Calculated properties

Compound	Space group	System	Method	Remark	Lowest principal value of the migration dipole tensor, P_saddle − ⟨P_ground⟩ with the ground state averaged over its orientations (positive when it dilates the lattice) [eV]	Intermediate principal value of the saddle-point elastic dipole tensor relative to the orientation-averaged ground state (positive = expansive) [eV]	Largest principal value of the saddle-point elastic dipole tensor relative to the orientationally averaged ground-state dipole tensor (positive for lattice expansion) [eV]
alpha-quartz GeO2	P3121	K migration by the interstitial mechanism, path: the lowest for long-range travel along one line, charge +1	HSE06	not checked against measurements	-5.0	0.7	5.6